Relaxed structures from a DFT study of the etch step CF3I(g) → CF3 (on 1 O) + I (on 1 Al), with the surface's O-Al and O-Al formed (CF3I breaking its C-I bond) on bare α-Al2O3(0001)

They can include metastable forms, forms that only their symmetry keeps from distorting, and reference structures, such as a clean host or a free molecule. Many lattices were held, and may come from another functional. Learned potentials proposed many of the starting structures, and made any amorphous part.

A slab (56 Al, 1 C, 3 F, 1 I and 84 O atoms), relaxed in r2SCAN+rVV10 with the first 35 atoms held:
145
Lattice="12.5758 0 0 -6.2879 10.891 0 0 0 25" pbc="T T F"
Al 0.001 0 6
Al 8.085 1.556 6
Al 3.594 3.112 6
Al -0.897 4.668 6
Al 7.187 6.224 6
Al 2.696 7.78 6
Al -1.796 9.335 6
O 11.002 0.59 6.137
O 1.299 1.069 6.137
O 3.871 1.453 6.137
O 6.511 2.146 6.137
O 9.383 2.625 6.137
O -0.621 3.009 6.137
O 2.019 3.702 6.137
O 4.892 4.181 6.137
O 7.464 4.565 6.137
O -2.472 5.258 6.137
O 0.401 5.737 6.137
O 2.972 6.121 6.137
O 5.612 6.814 6.137
O -4.091 7.293 6.137
O -1.519 7.677 6.137
O 1.121 8.369 6.137
O 3.994 8.848 6.137
O 6.565 9.233 6.137
O -3.37 9.925 6.137
O -0.498 10.404 6.137
O 2.074 10.789 6.137
Al 5.391 1.038 7.002
Al 0.899 2.594 7.002
Al 8.984 4.149 7.002
Al 4.492 5.705 7.002
Al 0.001 7.261 7.002
Al -4.491 8.817 7.002
Al 3.594 10.373 7.002
Al 2.695 0.52 7.282
Al 10.782 2.075 7.281
Al 6.289 3.631 7.281
Al 1.797 5.186 7.281
Al -2.694 6.742 7.281
Al 5.391 8.299 7.282
Al 0.899 9.854 7.281
O 4.278 0.062 8.281
O 6.791 0.561 8.28
O 9.594 0.933 8.28
O -0.215 1.619 8.277
O 2.301 2.116 8.277
O 5.103 2.489 8.28
O 7.869 3.175 8.281
O 10.38 3.674 8.276
O 0.613 4.046 8.277
O 3.382 4.734 8.276
O 5.894 5.229 8.28
O 8.695 5.601 8.28
O -1.113 6.286 8.28
O 1.402 6.785 8.28
O 4.206 7.157 8.28
O 6.972 7.842 8.28
O -3.089 8.339 8.28
O -0.286 8.712 8.281
O 2.481 9.399 8.28
O 4.996 9.896 8.28
O -4.776 10.264 8.277
Al 0.006 0.003 9.173
Al 8.085 1.557 9.176
Al 3.591 3.115 9.172
Al -0.897 4.663 9.171
Al 7.187 6.224 9.176
Al 2.696 7.78 9.176
Al -1.796 9.334 9.176
Al 5.389 1.038 9.575
Al 0.9 2.594 9.595
Al 8.984 4.15 9.574
Al 4.492 5.705 9.576
Al 0.001 7.259 9.576
Al -4.491 8.817 9.576
Al 3.597 10.374 9.576
O 8.377 0.105 10.476
O 11.176 0.477 10.474
O 1.115 0.962 10.458
O 3.884 1.659 10.476
O 6.682 2.03 10.477
O 9.198 2.535 10.478
O -0.621 3.225 10.455
O 2.206 3.594 10.459
O 4.709 4.091 10.477
O 7.477 4.772 10.477
O -2.303 5.144 10.477
O 0.216 5.644 10.474
O 2.986 6.327 10.478
O 5.786 6.699 10.476
O 8.299 7.2 10.476
O -1.506 7.884 10.476
O 1.294 8.254 10.476
O 3.809 8.757 10.475
O 6.58 9.438 10.477
O -3.198 9.81 10.477
O -0.683 10.313 10.477
Al 2.687 0.527 11.47
Al 10.794 2.079 11.469
Al 6.285 3.631 11.474
Al 1.794 5.173 11.472
Al -2.692 6.74 11.474
Al 5.392 8.302 11.474
Al 0.901 9.853 11.474
Al 3.583 3.112 11.748
Al -0.888 4.658 11.747
Al 0.006 0.014 11.751
Al 8.09 1.556 11.754
Al 7.186 6.225 11.754
Al 2.695 7.776 11.754
Al -1.797 9.337 11.754
O 6.969 0.446 12.616
O 9.611 1.145 12.618
O -0.388 1.54 12.602
O 2.464 2.006 12.608
O 5.107 2.7 12.617
O 7.682 3.079 12.618
O -2.012 3.558 12.62
O 0.625 4.235 12.603
O 3.19 4.632 12.625
O 6.068 5.115 12.618
O 8.707 5.811 12.618
O -1.296 6.184 12.617
O 1.577 6.664 12.618
O 4.216 7.367 12.617
O 6.785 7.748 12.618
O -2.914 8.225 12.618
O -0.276 8.92 12.617
O 2.296 9.302 12.616
O 5.175 9.789 12.616
O -4.768 10.483 12.624
O -2.201 10.861 12.618
Al 5.391 1.039 12.713
Al 8.985 4.149 12.708
Al 4.49 5.705 12.726
Al 0.001 7.258 12.727
Al -4.491 8.819 12.721
Al 3.596 10.374 12.726
Al 0.903 2.593 12.947
F 10.69 2.457 15.533
F -1.129 4.48 15.476
I 1.024 2.527 15.744
C -1.007 3.296 16.045
F -1.217 3.412 17.353

A slab (56 Al, 1 C, 3 F, 1 I and 84 O atoms), relaxed in r2SCAN+rVV10 with the first 35 atoms held:
145
Lattice="12.5758 0 0 -6.2879 10.891 0 0 0 25" pbc="T T F"
Al 0.001 0 6
Al 8.085 1.556 6
Al 3.594 3.112 6
Al -0.897 4.668 6
Al 7.187 6.224 6
Al 2.696 7.78 6
Al -1.796 9.335 6
O 11.002 0.59 6.137
O 1.299 1.069 6.137
O 3.871 1.453 6.137
O 6.511 2.146 6.137
O 9.383 2.625 6.137
O -0.621 3.009 6.137
O 2.019 3.702 6.137
O 4.892 4.181 6.137
O 7.464 4.565 6.137
O -2.472 5.258 6.137
O 0.401 5.737 6.137
O 2.972 6.121 6.137
O 5.612 6.814 6.137
O -4.091 7.293 6.137
O -1.519 7.677 6.137
O 1.121 8.369 6.137
O 3.994 8.848 6.137
O 6.565 9.233 6.137
O -3.37 9.925 6.137
O -0.498 10.404 6.137
O 2.074 10.789 6.137
Al 5.391 1.038 7.002
Al 0.899 2.594 7.002
Al 8.984 4.149 7.002
Al 4.492 5.705 7.002
Al 0.001 7.261 7.002
Al -4.491 8.817 7.002
Al 3.594 10.373 7.002
Al 2.695 0.52 7.282
Al 10.781 2.075 7.281
Al 6.288 3.631 7.281
Al 1.797 5.186 7.281
Al -2.694 6.742 7.281
Al 5.391 8.298 7.281
Al 0.899 9.854 7.281
O 4.278 0.062 8.28
O 6.791 0.561 8.28
O 9.594 0.933 8.28
O -0.215 1.619 8.277
O 2.3 2.116 8.277
O 5.103 2.489 8.28
O 7.869 3.175 8.28
O 10.38 3.674 8.276
O 0.612 4.046 8.277
O 3.382 4.734 8.277
O 5.894 5.229 8.28
O 8.696 5.601 8.28
O -1.112 6.286 8.28
O 1.402 6.785 8.28
O 4.206 7.158 8.281
O 6.973 7.841 8.28
O -3.089 8.339 8.281
O -0.286 8.712 8.28
O 2.481 9.398 8.28
O 4.995 9.896 8.28
O -4.776 10.264 8.276
Al 0.006 0.002 9.171
Al 8.085 1.557 9.175
Al 3.591 3.115 9.173
Al -0.898 4.663 9.172
Al 7.187 6.223 9.176
Al 2.696 7.78 9.176
Al -1.795 9.335 9.176
Al 5.389 1.039 9.577
Al 0.9 2.594 9.595
Al 8.984 4.15 9.576
Al 4.493 5.705 9.576
Al 0.001 7.259 9.575
Al -4.49 8.816 9.575
Al 3.596 10.374 9.575
O 8.376 0.105 10.476
O 11.175 0.476 10.474
O 1.114 0.961 10.457
O 3.882 1.661 10.475
O 6.683 2.032 10.475
O 9.198 2.535 10.477
O -0.62 3.223 10.459
O 2.206 3.595 10.458
O 4.708 4.092 10.478
O 7.476 4.772 10.476
O -2.301 5.143 10.477
O 0.217 5.644 10.474
O 2.987 6.328 10.478
O 5.785 6.699 10.477
O 8.3 7.2 10.477
O -1.504 7.882 10.477
O 1.294 8.253 10.477
O 3.808 8.758 10.477
O 6.579 9.435 10.475
O -3.198 9.809 10.477
O -0.683 10.312 10.475
Al 2.686 0.528 11.471
Al 10.793 2.078 11.47
Al 6.286 3.63 11.474
Al 1.797 5.174 11.469
Al -2.691 6.738 11.474
Al 5.393 8.301 11.474
Al 0.899 9.855 11.474
Al 0.008 0.009 11.745
Al -0.887 4.657 11.748
Al 8.088 1.558 11.753
Al 3.58 3.11 11.751
Al 7.189 6.222 11.755
Al 2.695 7.777 11.755
Al -1.797 9.338 11.754
O 6.967 0.449 12.616
O 9.61 1.145 12.614
O -0.387 1.53 12.605
O 2.456 2.008 12.606
O 5.107 2.699 12.616
O 7.684 3.08 12.618
O -2.008 3.556 12.625
O 0.632 4.239 12.601
O 3.19 4.633 12.625
O 6.07 5.114 12.619
O 8.709 5.808 12.618
O -1.295 6.183 12.617
O 1.577 6.665 12.618
O 4.217 7.367 12.618
O 6.786 7.746 12.618
O -2.911 8.223 12.617
O -0.276 8.922 12.617
O 2.294 9.302 12.617
O 5.176 9.788 12.617
O -4.766 10.479 12.618
O -2.201 10.862 12.617
Al 5.389 1.039 12.73
Al 8.988 4.147 12.724
Al 4.493 5.704 12.719
Al 0 7.26 12.718
Al -4.488 8.816 12.717
Al 3.596 10.373 12.716
Al 0.897 2.594 12.944
F 10.947 0.829 15.368
F -5.997 10.728 15.38
I 0.567 2.721 15.734
C -0.436 0.784 15.935
F 11.998 0.533 17.233

A slab (56 Al, 1 C, 3 F, 1 I and 84 O atoms), relaxed in r2SCAN+rVV10 with the first 35 atoms held:
145
Lattice="12.5758 0 0 -6.2879 10.891 0 0 0 25" pbc="T T F"
Al 0.001 0 6
Al 8.085 1.556 6
Al 3.594 3.112 6
Al -0.897 4.668 6
Al 7.187 6.224 6
Al 2.696 7.78 6
Al -1.796 9.335 6
O 11.002 0.59 6.137
O 1.299 1.069 6.137
O 3.871 1.453 6.137
O 6.511 2.146 6.137
O 9.383 2.625 6.137
O -0.621 3.009 6.137
O 2.019 3.702 6.137
O 4.892 4.181 6.137
O 7.464 4.565 6.137
O -2.472 5.258 6.137
O 0.401 5.737 6.137
O 2.972 6.121 6.137
O 5.612 6.814 6.137
O -4.091 7.293 6.137
O -1.519 7.677 6.137
O 1.121 8.369 6.137
O 3.994 8.848 6.137
O 6.565 9.233 6.137
O -3.37 9.925 6.137
O -0.498 10.404 6.137
O 2.074 10.789 6.137
Al 5.391 1.038 7.002
Al 0.899 2.594 7.002
Al 8.984 4.149 7.002
Al 4.492 5.705 7.002
Al 0.001 7.261 7.002
Al -4.491 8.817 7.002
Al 3.594 10.373 7.002
Al 2.695 0.52 7.282
Al 10.782 2.075 7.282
Al 6.289 3.631 7.281
Al 1.797 5.186 7.281
Al -2.694 6.742 7.281
Al 5.391 8.298 7.281
Al 0.899 9.854 7.281
O 4.278 0.062 8.28
O 6.791 0.561 8.281
O 9.594 0.933 8.28
O -0.215 1.619 8.278
O 2.3 2.115 8.277
O 5.103 2.489 8.28
O 7.87 3.175 8.28
O 10.38 3.674 8.277
O 0.612 4.045 8.277
O 3.383 4.734 8.276
O 5.894 5.229 8.28
O 8.696 5.601 8.28
O -1.112 6.286 8.28
O 1.402 6.785 8.28
O 4.205 7.158 8.281
O 6.972 7.841 8.28
O -3.089 8.339 8.28
O -0.286 8.712 8.28
O 2.481 9.398 8.28
O 4.995 9.896 8.28
O -4.777 10.264 8.276
Al 0.006 0.002 9.172
Al 8.085 1.557 9.176
Al 3.591 3.115 9.171
Al -0.897 4.663 9.173
Al 7.187 6.223 9.176
Al 2.696 7.78 9.176
Al -1.796 9.335 9.176
Al 5.389 1.038 9.576
Al 0.9 2.594 9.595
Al 8.984 4.15 9.576
Al 4.493 5.705 9.575
Al 0.001 7.258 9.576
Al -4.49 8.816 9.576
Al 3.596 10.374 9.574
O 8.377 0.104 10.477
O 11.174 0.476 10.475
O 1.113 0.962 10.459
O 3.884 1.66 10.474
O 6.684 2.031 10.476
O 9.198 2.534 10.478
O -0.62 3.223 10.459
O 2.207 3.595 10.455
O 4.71 4.092 10.477
O 7.477 4.772 10.476
O -2.301 5.143 10.478
O 0.217 5.643 10.474
O 2.987 6.327 10.478
O 5.785 6.698 10.477
O 8.3 7.199 10.476
O -1.505 7.883 10.476
O 1.294 8.253 10.476
O 3.808 8.758 10.477
O 6.58 9.437 10.477
O -3.199 9.81 10.478
O -0.684 10.312 10.476
Al 2.687 0.529 11.471
Al 10.793 2.078 11.471
Al 6.287 3.63 11.474
Al 1.795 5.172 11.47
Al -2.691 6.739 11.473
Al 5.393 8.301 11.474
Al 0.898 9.853 11.474
Al 0.007 0.011 11.748
Al 3.582 3.11 11.747
Al 8.089 1.558 11.755
Al -0.886 4.656 11.75
Al 7.189 6.223 11.755
Al 2.694 7.775 11.755
Al -1.798 9.337 11.754
O 6.967 0.448 12.616
O 9.61 1.144 12.618
O -0.391 1.532 12.608
O 2.459 2.01 12.602
O 5.107 2.699 12.616
O 7.684 3.08 12.618
O -2.009 3.556 12.625
O 0.632 4.234 12.603
O 3.192 4.632 12.622
O 6.071 5.114 12.619
O 8.709 5.809 12.618
O -1.295 6.183 12.616
O 1.577 6.663 12.619
O 4.216 7.368 12.618
O 6.787 7.747 12.618
O -2.913 8.224 12.618
O -0.277 8.92 12.617
O 2.293 9.301 12.616
O 5.176 9.787 12.616
O -4.768 10.481 12.625
O -2.201 10.862 12.617
Al 5.389 1.039 12.725
Al 8.988 4.148 12.724
Al 4.493 5.705 12.712
Al 0.001 7.259 12.727
Al -4.489 8.819 12.723
Al 3.595 10.371 12.709
Al 0.898 2.59 12.948
F 3.537 3.368 15.501
F 2.169 5.038 15.57
I 0.767 2.487 15.743
C 2.45 3.852 16.072
F 2.652 3.961 17.382

A slab (56 Al, 1 C, 3 F, 1 I and 84 O atoms), relaxed in r2SCAN+rVV10 with the first 35 atoms held:
145
Lattice="12.5758 0 0 -6.2879 10.891 0 0 0 25" pbc="T T F"
Al 0.001 0 6
Al 8.085 1.556 6
Al 3.594 3.112 6
Al -0.897 4.668 6
Al 7.187 6.224 6
Al 2.696 7.78 6
Al -1.796 9.335 6
O 11.002 0.59 6.137
O 1.299 1.069 6.137
O 3.871 1.453 6.137
O 6.511 2.146 6.137
O 9.383 2.625 6.137
O -0.621 3.009 6.137
O 2.019 3.702 6.137
O 4.892 4.181 6.137
O 7.464 4.565 6.137
O -2.472 5.258 6.137
O 0.401 5.737 6.137
O 2.972 6.121 6.137
O 5.612 6.814 6.137
O -4.091 7.293 6.137
O -1.519 7.677 6.137
O 1.121 8.369 6.137
O 3.994 8.848 6.137
O 6.565 9.233 6.137
O -3.37 9.925 6.137
O -0.498 10.404 6.137
O 2.074 10.789 6.137
Al 5.391 1.038 7.002
Al 0.899 2.594 7.002
Al 8.984 4.149 7.002
Al 4.492 5.705 7.002
Al 0.001 7.261 7.002
Al -4.491 8.817 7.002
Al 3.594 10.373 7.002
Al 2.696 0.519 7.281
Al 10.78 2.076 7.281
Al 6.29 3.631 7.281
Al 1.797 5.186 7.281
Al -2.695 6.741 7.281
Al 5.391 8.298 7.281
Al 0.899 9.855 7.281
O 4.278 0.063 8.282
O 6.792 0.561 8.282
O 9.596 0.929 8.277
O -0.213 1.618 8.281
O 2.3 2.116 8.28
O 5.103 2.489 8.282
O 7.869 3.174 8.277
O 10.385 3.671 8.276
O 0.611 4.046 8.28
O 3.378 4.731 8.281
O 5.889 5.23 8.277
O 8.697 5.602 8.277
O -1.109 6.29 8.276
O 1.402 6.785 8.281
O 4.204 7.157 8.281
O 6.972 7.842 8.281
O -3.089 8.341 8.282
O -0.286 8.713 8.282
O 2.481 9.397 8.281
O 4.995 9.894 8.281
O -4.777 10.268 8.281
Al 8.09 1.559 9.174
Al 3.594 3.113 9.177
Al -0.902 4.67 9.17
Al 7.187 6.219 9.174
Al 2.696 7.78 9.176
Al -1.795 9.337 9.176
Al -6.286 10.89 9.177
Al 5.394 1.04 9.577
Al 0.898 2.594 9.577
Al 8.982 4.15 9.596
Al 4.493 5.705 9.576
Al 0 7.261 9.574
Al -4.49 8.814 9.576
Al 3.593 10.373 9.574
O 8.376 0.101 10.478
O 11.174 0.474 10.478
O 1.113 0.978 10.478
O 3.885 1.661 10.478
O 6.685 2.033 10.477
O 9.198 2.518 10.457
O -0.61 3.215 10.473
O 2.193 3.587 10.474
O 4.707 4.09 10.479
O 7.463 4.78 10.458
O -2.286 5.15 10.457
O 0.217 5.647 10.476
O 2.985 6.328 10.478
O 5.781 6.7 10.477
O 8.3 7.199 10.475
O -1.503 7.882 10.481
O 1.292 8.253 10.481
O 3.807 8.758 10.48
O 6.58 9.44 10.476
O -3.198 9.809 10.477
O -0.683 10.314 10.478
Al 2.696 0.519 11.475
Al 10.769 2.083 11.469
Al 6.305 3.635 11.476
Al 1.796 5.185 11.47
Al -2.699 6.728 11.473
Al 5.394 8.294 11.475
Al 0.9 9.859 11.476
Al -0.912 4.664 11.743
Al -0.001 0.002 11.756
Al 8.091 1.572 11.751
Al 3.6 3.113 11.755
Al 7.196 6.213 11.751
Al 2.694 7.778 11.757
Al -1.798 9.333 11.756
O 6.973 0.454 12.618
O 9.606 1.143 12.616
O -0.407 1.526 12.619
O 2.476 2.004 12.619
O 5.12 2.7 12.619
O 7.702 3.094 12.612
O -2.033 3.562 12.608
O 0.619 4.252 12.605
O 3.191 4.635 12.619
O 6.073 5.113 12.623
O 8.711 5.793 12.606
O -1.301 6.184 12.622
O 1.575 6.667 12.621
O 4.215 7.366 12.62
O 6.789 7.74 12.615
O -2.914 8.22 12.618
O -0.277 8.925 12.62
O 2.291 9.301 12.62
O 5.173 9.78 12.619
O -4.767 10.477 12.618
O -2.197 10.859 12.618
Al 5.393 1.037 12.725
Al 0.897 2.591 12.728
Al 4.495 5.705 12.718
Al -0.003 7.262 12.702
Al -4.49 8.814 12.726
Al 3.594 10.371 12.705
Al 8.985 4.154 12.955
F 9.092 4.202 14.95
F 9.784 2.169 15.37
C 9.892 3.396 15.811
I -0.685 4.116 15.826
F 9.307 3.509 16.986

A slab (56 Al, 1 C, 3 F, 1 I and 84 O atoms), relaxed in r2SCAN+rVV10 with the first 35 atoms held:
145
Lattice="12.5758 0 0 -6.2879 10.891 0 0 0 25" pbc="T T F"
Al 0.001 0 6
Al 8.085 1.556 6
Al 3.594 3.112 6
Al -0.897 4.668 6
Al 7.187 6.224 6
Al 2.696 7.78 6
Al -1.796 9.335 6
O 11.002 0.59 6.137
O 1.299 1.069 6.137
O 3.871 1.453 6.137
O 6.511 2.146 6.137
O 9.383 2.625 6.137
O -0.621 3.009 6.137
O 2.019 3.702 6.137
O 4.892 4.181 6.137
O 7.464 4.565 6.137
O -2.472 5.258 6.137
O 0.401 5.737 6.137
O 2.972 6.121 6.137
O 5.612 6.814 6.137
O -4.091 7.293 6.137
O -1.519 7.677 6.137
O 1.121 8.369 6.137
O 3.994 8.848 6.137
O 6.565 9.233 6.137
O -3.37 9.925 6.137
O -0.498 10.404 6.137
O 2.074 10.789 6.137
Al 5.391 1.038 7.002
Al 0.899 2.594 7.002
Al 8.984 4.149 7.002
Al 4.492 5.705 7.002
Al 0.001 7.261 7.002
Al -4.491 8.817 7.002
Al 3.594 10.373 7.002
Al 2.695 0.52 7.282
Al 10.781 2.075 7.281
Al 6.288 3.631 7.281
Al 1.797 5.186 7.281
Al -2.694 6.742 7.281
Al 5.391 8.299 7.281
Al 0.899 9.854 7.281
O 4.278 0.063 8.282
O 6.791 0.561 8.282
O 9.594 0.933 8.281
O -0.215 1.619 8.278
O 2.3 2.115 8.278
O 5.103 2.489 8.281
O 7.869 3.175 8.282
O 10.38 3.674 8.276
O 0.613 4.046 8.277
O 3.382 4.733 8.277
O 5.893 5.229 8.281
O 8.695 5.602 8.281
O -1.113 6.286 8.28
O 1.402 6.785 8.281
O 4.205 7.158 8.282
O 6.972 7.841 8.281
O -3.089 8.339 8.282
O -0.287 8.712 8.281
O 2.481 9.399 8.281
O 4.996 9.896 8.282
O -4.776 10.264 8.278
Al 0.006 0.003 9.174
Al 8.086 1.557 9.176
Al 3.59 3.114 9.173
Al -0.898 4.663 9.17
Al 7.187 6.223 9.176
Al 2.696 7.78 9.176
Al -1.796 9.335 9.176
Al 5.39 1.039 9.576
Al 0.899 2.594 9.595
Al 8.983 4.15 9.576
Al 4.493 5.705 9.576
Al 0.001 7.259 9.576
Al -4.491 8.816 9.576
Al 3.597 10.374 9.576
O 8.377 0.105 10.478
O 11.176 0.477 10.476
O 1.114 0.962 10.46
O 3.884 1.66 10.476
O 6.682 2.03 10.479
O 9.198 2.535 10.477
O -0.623 3.224 10.455
O 2.206 3.594 10.459
O 4.708 4.092 10.479
O 7.475 4.773 10.477
O -2.303 5.145 10.476
O 0.216 5.644 10.472
O 2.987 6.327 10.479
O 5.784 6.699 10.479
O 8.299 7.2 10.478
O -1.505 7.884 10.477
O 1.294 8.254 10.477
O 3.808 8.758 10.478
O 6.582 9.437 10.48
O -3.199 9.809 10.48
O -0.684 10.313 10.479
Al 2.687 0.527 11.471
Al 10.795 2.079 11.47
Al 6.286 3.631 11.475
Al 1.795 5.173 11.471
Al -2.693 6.74 11.474
Al 5.392 8.303 11.475
Al 0.9 9.854 11.474
Al 3.583 3.111 11.75
Al -0.89 4.659 11.743
Al 0.007 0.014 11.752
Al 8.091 1.557 11.755
Al 7.186 6.224 11.756
Al 2.694 7.776 11.754
Al -1.798 9.337 11.756
O 6.97 0.447 12.619
O 9.613 1.145 12.617
O -0.387 1.541 12.604
O 2.463 2.006 12.607
O 5.108 2.699 12.619
O 7.684 3.08 12.616
O -2.01 3.56 12.623
O 0.625 4.237 12.596
O 3.189 4.632 12.625
O 6.068 5.114 12.621
O 8.707 5.809 12.618
O -1.296 6.185 12.613
O 1.576 6.664 12.617
O 4.216 7.368 12.62
O 6.785 7.747 12.621
O -2.915 8.225 12.619
O -0.277 8.922 12.62
O 2.294 9.302 12.616
O 5.176 9.789 12.617
O -4.768 10.484 12.627
O -2.201 10.862 12.619
Al 5.392 1.038 12.718
Al 8.987 4.148 12.721
Al 4.49 5.705 12.721
Al 0 7.26 12.721
Al -4.492 8.82 12.721
Al 3.596 10.372 12.723
Al 0.903 2.595 12.944
F -0.588 4.989 15.339
I 1.139 2.667 15.729
F -1.725 3.219 15.819
C -0.631 3.908 16.089
F -0.637 4.259 17.372

A slab (56 Al, 1 C, 3 F, 1 I and 84 O atoms), relaxed in r2SCAN+rVV10 with the first 35 atoms held:
145
Lattice="12.5758 0 0 -6.2879 10.891 0 0 0 25" pbc="T T F"
Al 0.001 0 6
Al 8.085 1.556 6
Al 3.594 3.112 6
Al -0.897 4.668 6
Al 7.187 6.224 6
Al 2.696 7.78 6
Al -1.796 9.335 6
O 11.002 0.59 6.137
O 1.299 1.069 6.137
O 3.871 1.453 6.137
O 6.511 2.146 6.137
O 9.383 2.625 6.137
O -0.621 3.009 6.137
O 2.019 3.702 6.137
O 4.892 4.181 6.137
O 7.464 4.565 6.137
O -2.472 5.258 6.137
O 0.401 5.737 6.137
O 2.972 6.121 6.137
O 5.612 6.814 6.137
O -4.091 7.293 6.137
O -1.519 7.677 6.137
O 1.121 8.369 6.137
O 3.994 8.848 6.137
O 6.565 9.233 6.137
O -3.37 9.925 6.137
O -0.498 10.404 6.137
O 2.074 10.789 6.137
Al 5.391 1.038 7.002
Al 0.899 2.594 7.002
Al 8.984 4.149 7.002
Al 4.492 5.705 7.002
Al 0.001 7.261 7.002
Al -4.491 8.817 7.002
Al 3.594 10.373 7.002
Al 2.695 0.522 7.285
Al 10.787 2.068 7.279
Al 6.28 3.633 7.281
Al 1.803 5.186 7.284
Al -2.692 6.751 7.281
Al 5.391 8.3 7.283
Al 0.895 9.848 7.278
O 4.278 0.061 8.274
O 6.78 0.546 8.265
O 9.582 0.959 8.297
O -0.223 1.63 8.28
O 2.3 2.119 8.27
O 5.11 2.491 8.269
O 7.887 3.165 8.289
O 10.387 3.686 8.286
O 0.616 4.041 8.277
O 3.393 4.738 8.268
O 5.919 5.229 8.294
O 8.7 5.597 8.292
O -1.134 6.269 8.304
O 1.392 6.782 8.281
O 4.209 7.157 8.28
O 6.971 7.85 8.271
O -3.09 8.338 8.274
O -0.294 8.702 8.279
O 2.477 9.404 8.281
O 4.988 9.904 8.272
O -4.777 10.265 8.269
Al 0.01 0.001 9.171
Al 8.034 1.521 9.166
Al 3.595 3.117 9.17
Al -0.858 4.65 9.17
Al 7.191 6.263 9.192
Al 2.694 7.774 9.178
Al -1.804 9.336 9.178
Al 8.993 4.149 9.48
Al 5.373 1.036 9.588
Al 0.915 2.589 9.628
Al 4.494 5.706 9.596
Al -0.01 7.27 9.596
Al -4.492 8.837 9.594
Al 3.592 10.369 9.579
O 11.179 0.477 10.442
O 1.108 0.95 10.432
O 3.881 1.669 10.446
O 6.699 2.03 10.443
O 2.213 3.622 10.428
O 8.379 0.146 10.469
O -0.658 3.245 10.484
O 4.719 4.085 10.465
O 7.552 4.731 10.534
O 0.19 5.632 10.466
O 2.976 6.336 10.472
O 5.807 6.704 10.475
O 8.293 7.215 10.462
O -1.526 7.883 10.481
O 1.293 8.268 10.472
O 3.806 8.758 10.468
O 6.567 9.451 10.469
O -3.189 9.826 10.469
O -0.678 10.305 10.467
O 9.256 2.673 10.61
O -2.389 5.066 10.637
Al 10.849 1.993 11.416
Al 2.685 0.551 11.469
Al 6.244 3.618 11.508
Al 1.8 5.155 11.498
Al -2.716 6.791 11.537
Al 5.388 8.335 11.475
Al 0.892 9.866 11.477
Al 3.559 3.11 11.745
Al 2.692 7.784 11.749
Al 0.031 0.049 11.769
Al 8.065 1.569 11.787
Al -0.821 4.694 11.776
Al 7.162 6.285 11.802
Al -1.8 9.359 11.755
Al 8.882 4.216 12.025
O 2.427 2.016 12.52
O 6.947 0.458 12.628
O 9.628 1.158 12.58
O -0.366 1.611 12.565
O 5.086 2.694 12.615
O 7.67 3.108 12.566
O 0.637 4.187 12.605
O 3.196 4.643 12.613
O 6.041 5.14 12.604
O 8.689 5.84 12.584
O -1.278 6.215 12.611
O 1.569 6.673 12.613
O 4.215 7.382 12.616
O 6.776 7.804 12.64
O -2.92 8.267 12.645
O -0.277 8.932 12.623
O 2.301 9.325 12.609
O 5.17 9.826 12.608
O -4.76 10.498 12.623
O -2.198 10.876 12.615
Al 5.373 1.05 12.848
Al 4.474 5.721 12.823
Al 0.01 7.282 12.831
Al 3.597 10.392 12.816
O -2.118 3.686 12.862
Al -4.492 8.853 12.852
Al 0.957 2.573 13.252
C 10.422 3.665 14.252
F 10.616 2.445 14.73
F 9.233 4.088 14.684
F -1.222 4.466 14.76
I 1.355 2.354 15.746
